{"formula": "reduced-density amorphous InGaZnO4 (ρ = 5.53 g cm⁻³)", "case": "Zn atom (bonded to 4 O; 3.43 Å from the defect) at an O vacancy (charge +2; the missing O was bonded to 1 In, 1 Ga and 1 Zn; nearest metals Ga at 1.8 Å, Zn at 1.8 Å, In at 2.2 Å, Zn at 2.8 Å and Zn at 3.3 Å)", "xc": "HSE06 on r²SCAN geometries", "remark": "such values missed their lab check; a learned potential made the glass", "zinc-67 quadrupolar coupling C_Q [MHz]": 33.9}